First-principles data

1. SbAl6P7 (space group R3m): r2SCAN ρ_calc 2.736 g/cm^3, average distance from each atom to its closest neighbor 2.385 Å, cell parameter a 3.877 Å, unit-cell edge length c 70.00 Å, average Sb-site bond length (4 nearest neighbors) 2.738 Å
2. WSnTe4 (space group Cm): r2SCAN-L density of states within about 0.2 eV of the Fermi energy 0.572 states/eV per atom
3. Bi3InSTe5 (space group Cm): BEEF-vdW (remark: doubtful) electron band mass 0.21 m_e
4. ordered Sn0.125Si0.875 (space group P-4m2), keeping the GeSi7 lattice: r2SCAN (remark: without LO-TO splitting) maximum zone-center phonon frequency (no LO-TO splitting) 528 cm-1
5. Mn-Mo compound Mn2Mo (space group C2/m): r2SCAN (remark: doubtful) formation energy 0.17 eV/atom
6. C2H7N3S2 (space group P-1): DD-r2SCANH calculated smallest valence-to-conduction band gap at the same k-point 3.337 eV
7. Hf2Si (space group I4/mcm), +3% uniaxial strain along [100], other dimensions held: PBEsol density of states within about 0.2 eV of the Fermi energy 0.418 states/eV per atom, E(ε) − E(0) 12.94 meV/atom, stress along the uniaxial loading direction (positive for tension) 7.472 GPa
8. SrVI4 (strontium vanadium iodide) (space group P2/m): r2SCAN+D3(BJ) incompressibility 15 GPa
9. Pt3Fe4 (space group R3): HSE06 formation energy -0.40 eV/atom
10. CuN2O8Sr2 (space group C2/m): HLE17 calculated E_gap 0.83 eV
11. Co-Ni compound CoNi (space group Pnma): PBEsol density of states within about 0.2 eV of the Fermi energy 1.026 states/eV per atom, spin polarization near the Fermi level -70.68 %, maximum local spin moment 1.728 μB; vs observed: CoNi (Fm-3m): ordered moment = 1.8 μB (for Co, neutron diffraction)
12. PbAl2ZrO6 (lead aluminum zirconium oxide) (space group P4/mmm): PBEsol V/N 10.2 Å^3/atom
13. Zr-Nb-Co compound ZrNb3Co (space group R3m): PET-OMat-S (machine-learned potential) formation energy 0.09 eV/atom
14. GeMn4Si3Sr2 (space group Amm2), P = 4 GPa: HSE06 calculated E_gap 0.00 eV
15. CuVAl (space group I4mm): MACE-MPA-0 (machine-learned potential) lowest zone-center optical phonon frequency (negative if imaginary) 158.4 cm-1
16. nevskite (BiSe) (space group P-3m1), +4.5% shear strain between [11-20] and [0001]: r2SCAN+D3(BJ) average distance from each atom to its closest neighbor 2.910 Å, shortest Se nearest-neighbour distance 2.848 Å, longest Se bond length in the first coordination shell 3.108 Å
17. As3B2Ga (space group P63mc), -0.5% (0001) biaxial strain: TM density of states within about 0.4 eV of the Fermi energy 0.088 states/eV per atom
18. HS2Sb (space group R3m): rMS-RPBEl (remark: doubtful: it includes the strain energy of another functional's geometry) formation energy 0.64 eV/atom
19. Ag2Se3 (silver selenide) (space group R-3m): HSE06+D3(BJ) V/N 19.5 Å^3/atom
20. F2FeSn2Te2 (space group P-4m2): PBEsol+DMFT largest local d moment surviving at long times in the paramagnet 3.702 μB, maximum short-time (τ = 0) d-shell moment 3.768 μB
21. cobalt(II) oxide (space group F-43m), parallel spin alignment: LDA net spin moment 0.73 Bohr magnetons per atom
22. Ti4Ga3Al (space group Pmm2): r2SCAN incompressibility 125 GPa
23. Na4HF3 (space group Pm-3m): MN12-L calculated E_gap 5.21 eV
24. Y3ScBi4O12 (yttrium scandium bismuth oxide) (space group Pm): rev-vdW-DF2 calculated E_gap 2.44 eV
25. ordered W0.25Mo0.75 (space group P2/m), +1.5% strain along [001], no Poisson relaxation: PBEsol calculated E_gap 0.00 eV
26. Ni-In-Bi compound Ni3In2Bi (space group P6/mmm), +2.25% biaxial strain in (0001), no Poisson relaxation: PBEsol density of states within about 0.2 eV of the Fermi energy 0.743 states/eV per atom, E(ε) − E(0) 13.82 meV/atom, average in-plane stress (tensile positive) 5.562 GPa
27. CdO (space group Fm-3m), +2.25% uniaxial strain along [001]: LDA E(ε) − E(0) 2.760 meV/atom, stress along the uniaxial loading direction (positive for tension) 3.139 GPa
28. TiWNiSi3 (space group Amm2): r2SCAN ρ_calc 7.700 g/cm^3, average distance from each atom to its closest neighbor 2.495 Å, cell parameter a 3.427 Å, b-axis length 3.527 Å, unit-cell edge length c 13.37 Å, average W-site bond length (12 nearest neighbors) 2.804 Å
29. Li2O8IBr (space group I-4m2): TPSS (remark: doubtful) directional harmonic mean hole mass ⟨1/mh*⟩⁻¹ 3.925 m_e
30. Ta-Co compound Ta7Co (space group Pm-3): optB88-vdW calculated E_gap 0.00 eV
31. IrCoIn2 (space group P4/mmm): WC calculated E_gap 0.00 eV
32. C3H5N3O8 (space group Cmc21): GW (G₀W₀@r2SCAN) calculated E_gap 7.49 eV